Calculated properties

Formula & Symmetry & Case & Method & Emission width at 300 K (hole capture at charge 0) [eV] \\
\hline
3C-SiC & F-43m & Mo on Si's site & HSE & 0.41 \\